## amorphous indium gallium zinc oxide with an atomic ratio of In:Ga:Zn = 3:1:1, 14 Ga atoms, defect-free, quenched sample 2
HSE06 on r2SCAN geometries results
remark: such values missed their lab check; a learned potential made the glass
site-averaged absolute value of C_Q for ⁷¹Ga (all Ga sites): 16.3 MHz
mean absolute ⁷¹Ga quadrupolar coupling constant C_Q over the 7 sites coordinated by 4 O atoms: 19.9 MHz
mean absolute ⁷¹Ga quadrupolar coupling constant C_Q over the 7 sites coordinated by 5 O atoms: 12.6 MHz

## amorphous In-Ga-O with In:Ga = 3:1, 18 Ga atoms, defect-free, quenched sample 3
LAK on r2SCAN geometries results
remark: such values missed their lab check; a learned potential made the glass
site-averaged absolute value of C_Q for ⁷¹Ga (all Ga sites): 17.1 MHz
mean absolute ⁷¹Ga quadrupolar coupling constant C_Q over the 15 sites coordinated by 4 O atoms: 17.7 MHz
mean absolute ⁷¹Ga quadrupolar coupling constant C_Q over the 3 sites coordinated by 5 O atoms: 14.0 MHz

## amorphous Ga-Zn-O with Ga:Zn = 2:1, 48 Ga atoms, defect-free, quenched sample 2
LAK on r2SCAN geometries results
remark: such values missed their lab check; a learned potential made the glass
site-averaged absolute value of C_Q for ⁷¹Ga (all Ga sites): 16.8 MHz
mean absolute ⁷¹Ga quadrupolar coupling constant C_Q over the 37 sites coordinated by 4 O atoms: 17.8 MHz
mean absolute ⁷¹Ga quadrupolar coupling constant C_Q over the 10 sites coordinated by 5 O atoms: 13.0 MHz

## amorphous indium gallium zinc oxide with an atomic ratio of In:Ga:Zn = 1:1:2, 18 Ga atoms, defect-free, quenched sample 3
r2SCAN with semicore states results
remark: such values missed their lab check; a learned potential made the glass
site-averaged absolute value of C_Q for ⁷¹Ga (all Ga sites): 18.5 MHz
mean absolute ⁷¹Ga quadrupolar coupling constant C_Q over the 13 sites coordinated by 4 O atoms: 16.6 MHz
mean absolute ⁷¹Ga quadrupolar coupling constant C_Q over the 5 sites coordinated by 5 O atoms: 23.2 MHz